Calculated properties

Crystal & Space group & Case & Theory & Remark & Result \\
\hline
NiAl & Pm-3m & sulfur atoms randomly occupying aluminum lattice sites, 12% of Al sites, equivalent to 6.1 per 100 total lattice sites & r2SCAN on PBEsol geometries & many defects may have changed form on relaxing; not fully relaxed & estimated relative weight of Ni states in the Fermi-level PDOS 88 %; estimated relative weight of Al states in the Fermi-level PDOS 8 %; estimated relative weight of S states in the Fermi-level PDOS 4 % \\
TiSi2 & Fddd & randomly placed Sb atoms on Si sites, 2.9 per 100 lattice sites, or 4% of the Si sites & r2SCAN on PBEsol geometries & - & estimated relative weight of Ti states in the Fermi-level PDOS 82 %; estimated relative weight of Si states in the Fermi-level PDOS 17 %; estimated relative weight of Sb states in the Fermi-level PDOS 1 % \\
Cu & Fm-3m & argon atoms randomly occupying copper lattice sites, 2.9 for every 100 atomic sites of the perfect crystal & r2SCAN on PBEsol geometries & the lattice partly rebuilt itself on relaxing; a cell changed shape, which a film might not allow & estimated relative weight of Cu states in the Fermi-level PDOS 99 %; estimated relative weight of Ar states in the Fermi-level PDOS 1 % \\
Al & Fm-3m & randomly placed S atoms on Al sites, 12.0 per 100 lattice sites & r2SCAN on PBEsol geometries & the lattice partly rebuilt itself on relaxing; a cell changed shape, which a film might not allow & estimated relative weight of Al states in the Fermi-level PDOS 85 %; estimated relative weight of S states in the Fermi-level PDOS 15 % \\
NiSi & Pnma & randomly placed Mo atoms on Ni sites, 6.2 per 100 lattice sites, or 12% of the Ni sites & r2SCAN on PBEsol geometries & a cell changed shape, which a film might not allow & estimated relative weight of Ni states in the Fermi-level PDOS 65 %; estimated relative weight of Si states in the Fermi-level PDOS 15 %; estimated relative weight of Mo states in the Fermi-level PDOS 21 % \\
Al3Sc & Pm-3m & randomly placed Mo atoms on Sc sites, 12.0 per 100 lattice sites, or 48% of the Sc sites & r2SCAN on PBEsol geometries & - & estimated relative weight of Sc states in the Fermi-level PDOS 22 %; estimated relative weight of Al states in the Fermi-level PDOS 15 %; estimated relative weight of Mo states in the Fermi-level PDOS 64 % \\
Ru & P6_3/mmc & indium atoms randomly occupying ruthenium lattice sites, 3.1 for every 100 atomic sites of the perfect crystal & r2SCAN on PBEsol geometries & - & estimated relative weight of Ru states in the Fermi-level PDOS 99 %; estimated relative weight of In states in the Fermi-level PDOS 1 % \\
W & Im-3m & randomly placed Nb atoms on W sites, 25.0 per 100 lattice sites & r2SCAN on PBEsol geometries & - & estimated relative weight of W states in the Fermi-level PDOS 73 %; estimated relative weight of Nb states in the Fermi-level PDOS 27 % \\
Mo & Im-3m & randomly placed W atoms on Mo sites, 12.0 per 100 lattice sites & r2SCAN on PBEsol geometries & - & estimated relative weight of Mo states in the Fermi-level PDOS 89 %; estimated relative weight of W states in the Fermi-level PDOS 11 % \\
Rh & Fm-3m & zinc atoms randomly occupying rhodium lattice sites, 5.8 for every 100 atomic sites of the perfect crystal & r2SCAN on PBEsol geometries & - & estimated relative weight of Rh states in the Fermi-level PDOS 100 %; estimated relative weight of Zn states in the Fermi-level PDOS 0.0 % \\
VSi2 & P6_222 & randomly distributed O interstitials, 5.8 per 100 host sites, ferromagnetic initial configuration & GGA-PBEsol & the interstitials may not be on their most stable site; not fully relaxed & estimated relative weight of V states in the Fermi-level PDOS 92 %; estimated relative weight of Si states in the Fermi-level PDOS 7 %; estimated relative weight of O states in the Fermi-level PDOS 1 % \\